Task: estimate the DFT-r2SCAN result for CoPt2In3 (P-3m1) (remark: doubtful).
Answer: lowest optical phonon at the zone centre (negative if imaginary) 40.36 cm⁻¹

Q: What does HSE06+D3(BJ) give for ordered Hf0.75Zr0.25SSe (P-3m1, #164)?
A: The computed smallest direct gap is 1.811 eV.

Task: estimate the MGGAC result for FeRh2Ge (I4/mmm, #139) (↑↑↓ spin order).
Answer: magnetic moment 0.34 μB/atom
As measured, FeRh2Ge (L21 type, tetragonally distorted, I4/mmm) has a saturation moment per atom of 0.547 μB (77 K, in 3 kOe field, may be unsaturated).

Task: estimate the PET-MAD-S 1.6 (machine-learned potential) result for TiV2C2 (Immm).
Answer: formation energy -0.77 eV/atom

Q: What does rVV10 give for Ti2ZrMoS8 (P2/m, #10)?
A: The volume is 20.1 Å³/atom.

Q: What does SevenNet-l3i5 (machine-learned potential) give for Sr4N2HBr (R-3m, #166)?
A: The shear modulus (Hill average) is 23.88 GPa, the Young's modulus (Hill average) is 60.61 GPa, the elastic constant C11 is 86.91 GPa, the elastic constant C12 is 35.34 GPa, the elastic constant C13 is 21.39 GPa and the elastic constant C33 is 69.52 GPa.

Q: What does DFT-r2SCAN give for IrCo5Ni4 (P3m1, #156) (at 2.5 gigapascals)?
A: The magnetic moment is 1.26 μB/atom.

Task: estimate the DFT-r2SCAN result for NiCuAl4 (P3m1, #156) (ε_biax = -2% in the (10-10) plane).
Answer: density of states within about 0.2 eV of the Fermi level 0.304 states/eV per atom and mean in-plane stress, positive in tension -4.777 GPa

Q: What does HISS give for Fe2Mn3Pd4 (C2/m, #12) (remark: not the ground state)?
A: The density of states within about 0.2 eV of the Fermi level is 0.298 states/eV per atom, the spin polarisation near the Fermi level is -24.72 % and the largest spin moment on one atom is 4.349 μB.

Task: estimate the DFT-r2SCAN result for RuCo5Al4 (P4/mmm, #123) (at 5 gigapascals) (remark: doubtful).
Answer: reflectance at 589 nm 53.26 %, refractive index at 589 nm 3.318, extinction coefficient at 589 nm 3.123, refractive index at 193 nm 1.912 and extinction coefficient at 193 nm 2.012

Q: What does DFT-PBEsol give for W2Ru (P-3m1, #164)?
A: The density of states within about 0.2 eV of the Fermi level is 1.051 states/eV per atom, the shear modulus (Hill average) is 78.40 GPa, the Young's modulus (Hill average) is 217.1 GPa, the elastic constant C11 is 463.2 GPa, the elastic constant C12 is 290.9 GPa and the elastic constant C13 is 203.5 GPa.

Q: What does DFT-PBEsol give for Ca4NiO6 (R-3c)?
A: The formation energy is -2.49 eV/atom.

Task: estimate the DFT-PBEsol result for Hf6NiAs2 (P-62m, #189).
Answer: volume 18.3 Å³/atom

Q: What does DFT-r2SCAN give for MnAgTl2Te4 (I-42m, #121)?
A: The density of states within about 0.2 eV of the Fermi level is 0.368 states/eV per atom, the spin polarisation near the Fermi level is -60.74 %, the shear modulus (Hill average) is 8.30 GPa, the Young's modulus (Hill average) is 22.96 GPa, the elastic constant C11 is 43.38 GPa and the elastic constant C12 is 28.76 GPa.

Q: What does DFT-PBEsol give for TlInB2O6 (R-3) (-3% biaxial strain in the (11-20) plane, other dimensions held)?
A: The computed band gap is 2.09 eV.

Q: What does DFT (LDA) give for NbNi2Cu3Al2 (P3m1, #156)?
A: The density of states within about 0.2 eV of the Fermi level is 0.512 states/eV per atom.

Task: estimate the DFT-r2SCAN result for Hf2CrPt (P4/mmm).
Answer: bulk modulus 162 GPa

Q: What does BEEF-vdW give for LaCu5 (F-43m, #216)?
A: The formation energy is -0.14 eV/atom.
Measurements on LaCu5 (P6/mmm) find a formation enthalpy of -75.7 kJ/mol (298 K).

Task: estimate the DFT-r2SCAN result for MoAu8 (I4/mmm, #139) (lattice parameters set to MoIr8 values).
Answer: density of states within about 0.2 eV of the Fermi level 0.565 states/eV per atom, spin polarisation near the Fermi level -2.12 % and largest spin moment on one atom 1.633 μB

Q: What does DFT-r2SCAN give for LaW2SiGeC (P4mm, #99)?
A: The formation energy is -0.41 eV/atom.

Q: What does MACE-MPA-0 (machine-learned potential) give for Mn3Cu (Pmmn, #59) (-1.5% axial strain in the [001] direction)?
A: The volume is 11.8 Å³/atom.

Task: estimate the HSE12s result for Ta7Cr (I4/mmm, #139) (lattice parameters set to V7Cr values).
Answer: density of states within about 0.2 eV of the Fermi level 0.740 states/eV per atom

Task: estimate the PET-OMAD-S (machine-learned potential) result for PbVO3 (Pnma, #62) (lattice parameters set to CaVO3 values).
Answer: bulk modulus 282 GPa

Q: What does DFT-PBEsol give for Mg2ScNi9 (R-3m) (-1% biaxial strain in the (0001) plane)?
A: The volume is 12.3 Å³/atom.

Q: What does DFT-PBEsol give for SrO2 (C2/c, #15) (sheared by +1.5% between the [010] and [001] axes)?
A: The energy relative to the unstrained cell is 0.356 meV/atom and the shear stress is 0.513 GPa.

Task: estimate the rev-vdW-DF2 result for V3Se4Te2 (P3m1, #156) (ferromagnetically ordered).
Answer: lattice constant a 3.389 Å, lattice constant c 20.14 Å, density 6.003 g/cm³ and mean distance to the nearest neighbour 2.566 Å

Task: estimate the DFT-HSE06 result for WTa3Te8 (P-6m2, #187) (remark: doubtful: it includes the strain energy of another functional's geometry).
Answer: formation energy -0.35 eV/atom

Task: estimate the r2SCAN+SOC result for YRuPO (P4/nmm, #129) (ε_biax = -0.5% in the (001) plane).
Answer: density of states within about 0.2 eV of the Fermi level 0.271 states/eV per atom

Task: estimate the HISS+SOC result for Ti3TaMg2C2 (P3m1, #156).
Answer: density of states within about 0.2 eV of the Fermi level 0.462 states/eV per atom

Task: estimate the DD-r2SCANH result for MgTeMoO6 (P21212, #18).
Answer: computed band gap 4.86 eV

Q: What does LDA (VWN) give for Ni3Cu2Al (C2/m, #12)?
A: The density of states within about 0.2 eV of the Fermi level is 0.473 states/eV per atom.

Q: What does DFT-PBEsol give for VGeO4 (I-4, #82)?
A: The lowest optical phonon at the zone centre (negative if imaginary) is 119.5 cm⁻¹.